First-principles data

hexagonal Pb₆SSe₅ in P-62m; r2SCAN; calculated density 7.864 g cm⁻³; mean nearest-neighbour distance 3.063 Å; cell length a 7.359 Å; lattice parameter c 7.520 Å; mean interatomic distance between sulfur and its 6 nearest neighbouring atoms 3.039 Å; mean interatomic distance between selenium and its 6 nearest neighbouring atoms 3.102 Å
cubic ordered NaCdAs₀.₂₅P₀.₇₅ in P-43m; PBEsol; calculated density 4.545 g cm⁻³; mean nearest-neighbour distance 2.754 Å; cell length a 6.376 Å; mean interatomic distance between arsenic and its 8 nearest neighbouring atoms 2.787 Å; mean interatomic distance between phosphorus and its 8 nearest neighbouring atoms 2.752 Å
tetragonal Mo₂NiRhTi₄ in P4/mmm; r2SCAN; calculated density 7.681 g cm⁻³; mean nearest-neighbour distance 2.674 Å; mean interatomic distance between nickel and its 8 nearest neighbouring atoms 2.673 Å; mean interatomic distance between rhodium and its 8 nearest neighbouring atoms 2.676 Å
monoclinic AlGaMg₂S₅ in C2/m; r2SCAN+D3(BJ); calculated density 2.866 g cm⁻³; mean nearest-neighbour distance 2.322 Å; cell length a 30.96 Å; b lattice parameter 3.676 Å; lattice parameter c 6.358 Å; lattice angle β of the conventional cell 101.8 °
Tl2CdSe2 in Pbam; r2SCAN; calculated density 7.332 g cm⁻³; mean nearest-neighbour distance 2.727 Å; b lattice parameter 11.73 Å; lattice parameter c 4.168 Å; mean interatomic distance between cadmium and its 2 nearest neighbouring atoms 2.477 Å
monoclinic BeCd₃SeTe₃ in Cm; HSE06; calculated density 5.563 g cm⁻³; mean nearest-neighbour distance 2.576 Å; cell length a 16.17 Å; b lattice parameter 4.390 Å; lattice parameter c 7.641 Å; lattice angle β of the conventional cell 117.2 °
rhombohedral Cr₃V₃W₂ in R-3m; r2SCAN; calculated density 10.61 g cm⁻³; mean nearest-neighbour distance 2.569 Å; cell length a 8.371 Å; lattice parameter c 5.236 Å; mean interatomic distance between tungsten and its 8 nearest neighbouring atoms 2.581 Å; mean interatomic distance between chromium and its 8 nearest neighbouring atoms 2.581 Å
tetragonal Mg₂Ru₄ScZr₅ in I4/mmm; r2SCAN; calculated density 7.088 g cm⁻³; mean nearest-neighbour distance 2.841 Å; cell length a 4.661 Å; lattice parameter c 20.57 Å; mean interatomic distance between scandium and its 4 nearest neighbouring atoms 2.860 Å; mean interatomic distance between zirconium and its 4 nearest neighbouring atoms 2.803 Å
Ti3VPd8 in C2/m; r2SCAN; calculated density 9.676 g cm⁻³; mean nearest-neighbour distance 2.668 Å; cell length a 9.489 Å; b lattice parameter 8.543 Å; lattice parameter c 4.630 Å; lattice angle β of the conventional cell 107.0 °
orthorhombic Cl₃F₃Tl₂V in Fmm2; r2SCAN; calculated density 5.050 g cm⁻³; mean nearest-neighbour distance 2.305 Å; cell length a 8.666 Å; b lattice parameter 9.534 Å; lattice parameter c 9.918 Å; average nearest-neighbor distance for fluorine atoms 1.806 Å
monoclinic Cl₄KORu in C2/m; r2SCAN+D3(BJ); calculated density 3.269 g cm⁻³; mean nearest-neighbour distance 2.310 Å; mean interatomic distance between ruthenium and its 2 nearest neighbouring atoms 1.834 Å
monoclinic C₃Hf₃N₃Sc₂Y in Cm; r2SCAN; calculated density 8.709 g cm⁻³; mean nearest-neighbour distance 2.269 Å; cell length a 5.691 Å; b lattice parameter 9.841 Å; lattice parameter c 5.721 Å; lattice angle β of the conventional cell 109.4 °
orthorhombic GeN₄Sn₂ in Imma; r2SCAN; calculated density 7.152 g cm⁻³; mean nearest-neighbour distance 2.055 Å; cell length a 6.194 Å; b lattice parameter 6.256 Å; lattice parameter c 8.773 Å; mean interatomic distance between germanium and its 4 nearest neighbouring atoms 2.043 Å
monoclinic ordered Ta₀.₇₅Nb₀.₂₅NO in C2; r2SCAN; calculated density 7.952 g cm⁻³; mean nearest-neighbour distance 1.949 Å; cell length a 5.537 Å; b lattice parameter 10.30 Å; lattice parameter c 5.537 Å; lattice angle β of the conventional cell 90.19 °
monoclinic ordered Ag₂Zn₀.₅Cd₀.₅AlTe₄ in C2; r2SCAN; calculated density 5.622 g cm⁻³; mean nearest-neighbour distance 2.679 Å; cell length a 8.978 Å; b lattice parameter 12.35 Å; lattice parameter c 8.972 Å; lattice angle β of the conventional cell 90.05 °
AlIn4As2Sb3 in Cm; r2SCAN; calculated density 5.330 g cm⁻³; mean nearest-neighbour distance 2.639 Å; cell length a 14.73 Å; b lattice parameter 4.461 Å; lattice parameter c 10.90 Å; lattice angle β of the conventional cell 119.5 °